{"compound": "Ti3RuPt2Si3", "space_group": "P3m1", "method": "MACE-MPA-0 (machine-learned potential)", "lowest optical phonon at the zone centre (negative if imaginary) [cm⁻¹]": 43.30}
{"compound": "ScTl3C3 (scandium thallium carbide)", "space_group": "P63/mmc, no. 194", "method": "GGA-PBEsol", "lowest optical phonon at the zone centre (negative if imaginary) [cm⁻¹]": -172.0}
{"compound": "ordered SrS0.8Se0.2", "space_group": "C2/m, no. 12", "method": "MACE-MPA-0 (machine-learned potential)", "lowest optical phonon at the zone centre (negative if imaginary) [cm⁻¹]": 73.37}
{"compound": "CGa4Cl6O", "space_group": "R3m, no. 160", "method": "rVV10", "lowest optical phonon at the zone centre (negative if imaginary) [cm⁻¹]": -57.26}
{"compound": "YSc2Ga2N5", "space_group": "R3m", "method": "SevenNet-0 (machine-learned potential)", "lowest optical phonon at the zone centre (negative if imaginary) [cm⁻¹]": -100.2}
{"compound": "TiNi3Ge2 (titanium nickel germanide)", "space_group": "P63/mmc, no. 194", "method": "SevenNet-0 (machine-learned potential)", "lowest optical phonon at the zone centre (negative if imaginary) [cm⁻¹]": 45.42}
{"compound": "Cd-Cu compound Cd7Cu", "space_group": "Fmmm, no. 69", "method": "r²SCAN", "remark": "doubtful: it relaxed to a cell whose proportions differ from the given one's by over 8%", "lowest optical phonon at the zone centre (negative if imaginary) [cm⁻¹]": 33.81}
{"compound": "C23H25NO4", "space_group": "P-1", "system": "at 2 GPa", "method": "r²SCAN+D3(BJ)", "lowest optical phonon at the zone centre (negative if imaginary) [cm⁻¹]": 47.15}
{"compound": "Cu2Cr2O7", "space_group": "C2/m", "method": "SevenNet-0 (machine-learned potential)", "remark": "doubtful: it relaxed to a cell whose proportions differ from the given one's by over 8%", "lowest optical phonon at the zone centre (negative if imaginary) [cm⁻¹]": -304.3}
{"compound": "V4Fe2NiPtSn4", "space_group": "I-4, no. 82", "method": "MACE-MPA-0 (machine-learned potential)", "lowest optical phonon at the zone centre (negative if imaginary) [cm⁻¹]": 67.60}
{"compound": "Cu3SbS4", "space_group": "P-43m, no. 215", "method": "PET-MAD-S 1.6 (machine-learned potential)", "lowest optical phonon at the zone centre (negative if imaginary) [cm⁻¹]": 43.99}
{"compound": "ordered Nb0.3Ta0.7", "space_group": "C2/m, no. 12", "method": "PET-MAD-S 1.6 (machine-learned potential)", "lowest optical phonon at the zone centre (negative if imaginary) [cm⁻¹]": 70.91}
{"compound": "PtNiSi", "space_group": "P4/nmm", "method": "PET-OMat-S (machine-learned potential)", "lowest optical phonon at the zone centre (negative if imaginary) [cm⁻¹]": 95.11}
{"compound": "MnCoSi (manganese cobalt silicide)", "space_group": "I4mm, no. 107", "method": "GGA-PBEsol", "lowest optical phonon at the zone centre (negative if imaginary) [cm⁻¹]": 213.9}
{"compound": "CsInSe3 (cesium indium selenide)", "space_group": "Cc, no. 9", "method": "PET-OMAD-S (machine-learned potential)", "lowest optical phonon at the zone centre (negative if imaginary) [cm⁻¹]": 23.22}
{"compound": "Hg5ZnS3Se3", "space_group": "P3m1, no. 156", "method": "Stillinger-Weber (force field)", "lowest optical phonon at the zone centre (negative if imaginary) [cm⁻¹]": 25.64}
{"compound": "PbHg3S4 (lead mercury sulfide)", "space_group": "P-43m, no. 215", "method": "LDA", "lowest optical phonon at the zone centre (negative if imaginary) [cm⁻¹]": 17.94}
{"compound": "CuAl3As2Se2", "space_group": "P-4m2", "method": "PET-OMat-S (machine-learned potential)", "lowest optical phonon at the zone centre (negative if imaginary) [cm⁻¹]": 60.79}
{"compound": "La-Zn-Al-Sn compound LaZnAl2Sn", "space_group": "I4mm, no. 107", "method": "PET-OMAD-S (machine-learned potential)", "lowest optical phonon at the zone centre (negative if imaginary) [cm⁻¹]": 31.61}
{"compound": "KAg3HfTe4 (potassium silver hafnium telluride)", "space_group": "P-43m, no. 215", "method": "AM05", "lowest optical phonon at the zone centre (negative if imaginary) [cm⁻¹]": 37.40, "mean electronic relative permittivity": 5.921, "long-wavelength refractive index (mean over directions)": 2.433, "birefringence (extraordinary less ordinary index)": 0.000}
{"compound": "Mo-Co compound MoCo7", "space_group": "P-6m2, no. 187", "method": "MACE-MPA-0 (machine-learned potential)", "lowest optical phonon at the zone centre (negative if imaginary) [cm⁻¹]": 118.3}
{"compound": "MnTiCu", "space_group": "P4/nmm", "method": "PET-OMat-S (machine-learned potential)", "lowest optical phonon at the zone centre (negative if imaginary) [cm⁻¹]": 120.3}
{"compound": "Cu-Ga-Sn compound Cu2Ga2Sn", "space_group": "P-3m1, no. 164", "method": "HSE06", "lowest optical phonon at the zone centre (negative if imaginary) [cm⁻¹]": 62.36}
{"compound": "Mg-Ni-Ag-In compound MgNiAgIn", "space_group": "P-42m, no. 111", "method": "MACE-MPA-0 (machine-learned potential)", "lowest optical phonon at the zone centre (negative if imaginary) [cm⁻¹]": 38.91}
{"compound": "Cu2InSn", "space_group": "Cmmm", "method": "PET-OMat-S (machine-learned potential)", "remark": "doubtful: it relaxed to a cell whose proportions differ from the given one's by over 8%", "lowest optical phonon at the zone centre (negative if imaginary) [cm⁻¹]": -62.59}
{"compound": "Ba2Mg2Sb2O", "space_group": "I4/mmm, no. 139", "method": "SevenNet-l3i5 (machine-learned potential)", "lowest optical phonon at the zone centre (negative if imaginary) [cm⁻¹]": -120.9}
{"compound": "Ta4Au", "space_group": "Fmmm", "method": "EAM (force field)", "remark": "doubtful: it relaxed to a cell whose proportions differ from the given one's by over 8%", "lowest optical phonon at the zone centre (negative if imaginary) [cm⁻¹]": 29.83}
{"compound": "AgHgAl2O4", "space_group": "P-6m2", "method": "MACE-MPA-0 (machine-learned potential)", "lowest optical phonon at the zone centre (negative if imaginary) [cm⁻¹]": 22.70}
{"compound": "CSe2", "space_group": "P42/mnm", "method": "HSE06+D3", "lowest optical phonon at the zone centre (negative if imaginary) [cm⁻¹]": 19.31}
{"compound": "Mn-Rh compound MnRh5", "space_group": "Cmmm, no. 65", "method": "MACE-MPA-0 (machine-learned potential)", "lowest optical phonon at the zone centre (negative if imaginary) [cm⁻¹]": 133.7}
{"compound": "Ir3RuS8", "space_group": "R-3", "method": "SevenNet-0 (machine-learned potential)", "lowest optical phonon at the zone centre (negative if imaginary) [cm⁻¹]": 53.02}
{"compound": "Ba-Eu-Ir-Zn compound BaEuIrZn6", "space_group": "P3m1, no. 156", "method": "PET-OMat-S (machine-learned potential)", "remark": "doubtful: it relaxed to a cell whose proportions differ from the given one's by over 8%", "lowest optical phonon at the zone centre (negative if imaginary) [cm⁻¹]": 43.72}